Calculated properties

When the (1 0 0) facet of tetragonal ScPdAg [I4mm] (8.5 Å film) is calculated with DFT-PBEsol, the surface energy is 1.64 J m-2.
We ran DFT (LDA) on the (0 0 1) facet of monoclinic Y2Sc5N7 [C2/m] (14.3 Å film) (remark: doubtful: it includes the strain energy of another functional's geometry) and found that its surface energy is 2.03 J m-2.